DFT results

DFT (LDA) predicts that a neutral vacant Ga site (site 2 of 4) in triclinic ordered Ga0.7Al0.3 (P-1) (gallium-rich, 30 atoms/cell) (remark: doubtful: it includes the strain energy of another functional's geometry) has a formation energy of 0.2 eV.
DFT-PBEsol gives substitutional Ni on the Mn site in tetragonal CsF4Mn (P4/n) (sublattice concentration 1/4) a net spin moment of the cell of 13 μB and a largest spin moment on one atom of 3.174 μB.
hybrid DFT (HSE06) predicts that the (11-20) surface of rhombohedral Hf2NZn (R-3m) (4.8-Å-thick slab) has a density of states within about 0.2 eV of the Fermi level of 0.390 states/eV per atom.
r2SCAN+D3(BJ) gives substitutional W on the Ta site (12-fold site) in tetragonal B2Ta3 (P4/mbm) (sublattice concentration 1/18) a substitution energy of 0.0 eV.
TASK gives substitutional C on the N site (site 5 of 7) in rhombohedral Hf4N7Ti3 (R3m) (4.76% C substitution) a density of states within about 0.4 eV of the Fermi level of 0.322 states/eV per atom.
DFT-PBEsol gives tetragonal Nb8Rh (I4/mmm) (remark: without LO-TO splitting) a highest zone-center phonon frequency of 229 cm⁻¹.
HSE12s predicts that In3Al4As5Sb2 (Cm) has a computed widest gap near the Fermi level of 0.991 eV and a computed gap between filled and empty levels of 0.991 eV.
rVV10 gives a two-dimensional (2D) nanosheet of rhombohedral HfSe6Sn2 (R-3) (number of layers: 1) an electron affinity of 6.0 eV.
DFT-PBEsol predicts that a neutral vacant Al site (next to 4 P) in hexagonal Al3NP2 (P63mc) (cell size N_atoms = 48) (remark: doubtful) has a net spin moment of the cell of 0.268 μB and a largest spin moment on one atom of 0.022 μB.
DFT-PBEsol gives monoclinic AlAu8Pd2 (C2/m) a lowest optical phonon at the zone centre (negative if imaginary) of 51.68 cm⁻¹.
hybrid DFT (HSE06) predicts that the (110) surface of half-Heusler AsCdNa (13.8-Å-thick slab) has a computed band gap of 0.7 eV.
DFT (LDA) predicts that rhombohedral GaRh4Sc3 (R-3m) has a density of states within about 0.4 eV of the Fermi level of 0.354 states/eV per atom.
DFT (r2SCAN) gives orthorhombic Au3LaPt (Imm2) a volume of 21 Å³ per atom.
DFT (r2SCAN) gives a neutral S-on-Ru antisite defect in tetragonal Cu3RuS4 (I-42m) (cell size N_atoms = 32) a mean outward shift of the defect site's first shell of neighbours of 0.121 Å and a largest shift of a host atom of 0.252 Å.
HSE12+SOC gives the (0001) surface of W3Te4 (R-3) (7.8 Å film) an ionization potential of 4.8 eV.
DFT-PBEsol gives cubic MnRuVZn (F-43m) (remark: doubtful) a volume of 13 Å³ per atom.